Simulation summary

According to HSE, hafnium-site sodium in monoclinic HfO2 (charge -2, spin 1/2, about C1 symmetry, nucleus: Hf with 7 O at 2.04 to 2.26 Å, 4.01 Å from the atom with the most spin) (remark: this charge is never the stable one; the isotropic part lacks core polarization) has a hafnium-177 hyperfine interaction tensor eigenvalue closest to zero of 7.67 MHz, an intermediate-magnitude principal value of the ¹⁷⁷Hf hyperfine tensor of 7.79 MHz and a ¹⁷⁷Hf HFC principal value Aii (greatest in magnitude) of 16.7 MHz.